Simulation summary

Task: estimate the r2SCAN result for an O atom (bonded to 1 In, 1 Ga and 1 Zn; 3.51 Å from the defect) at interstitial H (charge -1; as a hydroxyl; nearest metals Zn at 2.4 Å, Ga at 2.5 Å, Ga at 2.5 Å, In at 2.7 Å and Zn at 3.2 Å) in InGaZnO4 in the amorphous state (remark: not checked against measurements; a learned potential made the glass; metals trap two of the electrons, and in HSE06 such forms are almost never as stable as charge +1; includes a lasting rearrangement of the glass; without the cell's charged background, about 0.2 eV higher per unit of positive charge; with the core hole its sign may differ).
Answer: initial-state O 1s core-level binding energy shift relative to the O average in the defect-free film 0.09 eV and O 1s binding energy shift in the initial-state approximation, relative to the same atom without the defect 0.03 eV